Computed values

## hydrolytic cleavage of the silicon–germanium bond of the SiGe model compound Si(GeH₃)(OH)₂-GeH₃ by H2O in an aqueous medium, microsolvated by 2 additional waters, in pure water, associative channel
r²SCAN-D4/SMD//B3LYP-D4 results
remark: this method missed its lab check
Gibbs free energy change from the separated reactants to the product complex at 25 °C: -81.0 kJ mol⁻¹

## the aqueous oxidation of the Ge-H bond of GeH(GeH3)2-H (a cluster model of germanium) by Br2, 3 further explicit waters, etchant at 1 mol/L, one-step oxidation
r²SCAN-D4/SMD//B3LYP-D4 results
remark: this method missed its lab check
Gibbs free energy change from the separated reactants to the product complex at 25 °C: -204.6 kJ mol⁻¹

## the aqueous cleavage of the Si-O bond of Si(OH)3-OGe(OH)3 (a cluster model of SiGe's oxide) by HF with H3PO4, 3 further explicit waters, etchant at 1 mol/L, its parts already together, associative path
ωB97M-V/SMD//B3LYP-D4 results
remark: this method missed its lab check
Gibbs free energy change from the separated reactants to the product complex at 25 °C: -5.2 kJ mol⁻¹

## the aqueous cleavage of the Si-Si bond of Si(SiH3)2F-SiH3 (a cluster model of silicon) by water (helped by H3PO4), 3 further explicit waters, etchant at 1 mol/L, associative path
r²SCAN-D4/SMD//B3LYP-D4 results
remark: this method missed its lab check
Gibbs free energy change from the separated reactants to the product complex at 25 °C: -57.0 kJ mol⁻¹

## the aqueous cleavage of the Si-N bond of Si(OSiH3)3-NHSiH3 (a cluster model of silicon oxynitride) by F⁻ with NH4⁺, 3 further explicit waters, etchant at 1 mol/L, its parts already together, associative path
PBE0-D3(BJ)/SMD//B3LYP-D4 results
remark: this method missed its lab check
Gibbs free energy change from the separated reactants to the product complex at 25 °C: 6.2 kJ mol⁻¹

## aqueous Si–Si bond cleavage in SiHF₂-SiH₃ (a cluster model of silicon) by H2O with the assistance of NH₃, plus 3 explicit H2O, etchant conc. 1 M, proceeding associatively
ωB97M-V/SMD//B3LYP-D4 results
remark: this method missed its lab check
Gibbs free energy change from the separated reactants to the product complex at 25 °C: -142.6 kJ mol⁻¹

## aqueous cleavage of the Si-O bond of Si-OH at a corner of the cage Si4O6, whose other corners bear H (a cluster model of SiO2) by OH⁻, plus 3 explicit H2O, etchant conc. 1 M, proceeding associatively
LC-ωPBE-D3(BJ)/SMD//B3LYP-D4 results
remark: this method missed its lab check
Gibbs free energy change from the separated reactants to the product complex at 25 °C: -29.9 kJ mol⁻¹

## the aqueous cleavage of the Si-O bond of Si-OH at a corner of the cage Si4O6, whose other corners bear H (a cluster model of SiO2) by HF2⁻, 3 further explicit waters, etchant at 1 mol/L, associative path
PBE0-D3(BJ)/SMD//B3LYP-D4 results
remark: this method missed its lab check
Gibbs free energy change from the separated reactants to the product complex at 25 °C: -3.6 kJ mol⁻¹

## aqueous SiF₃-OSiF₃ + HF reaction (Si–O cleavage, SiO₂ cluster model), plus 3 explicit H2O, etchant conc. 1 M, proceeding associatively
ωB97M-V/C-PCM//B3LYP-D4 results
remark: this method missed its lab check
Gibbs free energy change from the separated reactants to the product complex at 25 °C: 3.0 kJ mol⁻¹

## rupture of the Sn–O linkage of SnF₃–OSi(OH)₃ (a molecular model of tin silicate) on reaction with HCl in water, reactants plus 3 explicit H2O, preformed etchant complex conc. 1 M, incoming group attaches to the metal first
PBE0-D3(BJ)/SMD//B3LYP-D4 results
remark: this method missed its lab check; includes the metal's uptake of water; the metal may hold too few waters; forms with a further bridge, which can be much lower, were left out
Gibbs free energy change from the separated reactants to the product complex at 25 °C: -124.8 kJ mol⁻¹

## cleavage of the In–N bond by aqueous HF₂⁻ in the In(OH)F(H₂O)-NHIn(OH)₂(H₂O) cluster model of InN, extra explicit waters: 3, etchant: 1 M, path: new group binds to the metal first
PBE0-D3(BJ)/SMD//B3LYP-D4 results
remark: this method missed its lab check; includes the metal's uptake of water; the metal may hold too few waters; forms with a further bridge, which can be much lower, were left out
Gibbs free energy change from the separated reactants to the product complex at 25 °C: -49.6 kJ mol⁻¹

## hydrolytic cleavage of the silicon–oxygen bond of the SiO₂ model compound Si(OSiH₃)F₂-OSiH₃ by H2O in an aqueous medium, 1 extra explicit H2O, pure water, associative mechanism
ωB97M-V/SMD//B3LYP-D4 results
remark: this method missed its lab check
Gibbs free energy change from the separated reactants to the product complex at 25 °C: 27.4 kJ mol⁻¹